First-principles data

The band of the C-C stretch of CH bonded to two C and W (mixed with the bend of CH bonded to two C and W; bend of CH bonded to two C and two W; the 3rd highest in wavenumber of 3 such; one mode per cell) at the reacting site after the step aniline → NHPh* + H* (aniline dissociates at a bond to H) on bare tungsten (110) substrate (1.1 nm² cell) was studied in DFT (PBEsol) (remark: the product may have lower forms), where its bond length averaged over the stretching bonds equals 1.459 angstrom.
Fe replacing Ti (Fe_Ti) in anatase titania (net spin 4 μB at charge 0 and 5 μB at charge -1) was studied in DFT (r2SCAN) (remark: the host also self-traps holes; such energies were too low in their lab check), where its vertical optical emission energy, defect to valence band, charge -1 before capture equals 0.06 eV and its vertical photoionization energy for hole emission from charge state 0 equals 2.10 eV.
Within RPBE, In at the Σ5 (001) twist grain boundary in bcc Mo (one solute atom per 0.99 nm²) (remark: the same calculation in r2SCAN missed its lab check) is found to have a lowest segregation energy, referenced to a substitutional site in bulk Mo (negative values favour segregation) of -0.73 eV.
A Si–Ca defect pair (Si_Ga–Ca_Ga) in α-gallium(III) nitride (net spin 1 μB at charge +1 and 0 μB at charge 0) was studied in HSE06 + one-dimensional multiphonon theory (remark: such values missed their lab check badly, and real capture can be far faster), where its direct MPE hole capture cross section at 300 K (initial charge 0) equals 4.9e-15 cm², its direct MPE hole capture cross section at 150 K (initial charge 0) equals 5e-15 cm², its direct MPE hole capture cross section at 450 K (initial charge 0) equals 4.8e-15 cm², its C_p (300 K, direct multiphonon capture, defect charge q = 0 before capture) equals 4.9e-08 cm³/s and its thermal activation energy of σ_p near 300 K, hole capture by the defect in charge state 0 equals 0.00 eV.